Computed values

Na7GaCr10O20 (R3m); r2SCAN+U; volume: 10.3 Å³/atom
Au2P2S6 (R-3m); r2SCAN; total magnetic moment per atom: 0.00 μB per atom
SiSe (P21/c); r2SCAN+rVV10; volume: 24.5 Å³/atom
MnBe2O3 (Pna2_1, No. 33), double counting: following, bands: pbesol, kelvin: 600; PBEsol+DMFT at 600 K; magnetic-ion contribution to the states at the poorer edge of the DMFT gap (0 if there is no gap or a wide band sets it): 0.00 %
OsSb2O6 (C2/c, No. 15); r2SCAN; total magnetic moment per atom: 0.00 μB per atom
CoIr2S5 (I-4); r2SCAN+rVV10; ρ: 7.04 g/cc; ΔE vs. competing phases: 115 meV per atom; cohesive energy: 4.87 eV per atom; D(EF): 0.29 per eV per atom
GeMoO4 (Amm2, No. 38); r2SCAN; volume: 11.5 Å³/atom
MoTi4 (I4/m, No. 87); PBEsol; formation energy: -0.04 eV per atom